rhombohedral perovskite potassium niobium oxide by HSE06 (remark: doubtful: two programs disagree under PBEsol) => mean distance to the nearest neighbour 2.053 Å
Cd3S2Se in Cc, monoclinic by r2SCAN (remark: doubtful: two programs disagree under PBEsol) => mean distance to the nearest neighbour 2.565 Å, lattice constant b 12.66 Å